First-principles data

NaCr3O8 [C2/m] / r2SCAN+U / modulus of rigidity (G) 31 GPa / modulus of elasticity 75 GPa